{"formula": "rhombohedral LiYTe₂", "sg": "R3̄m, #166", "xc": "r²SCAN", "harmonic average of the effective mass of holes over crystal directions [m_0]": 0.415}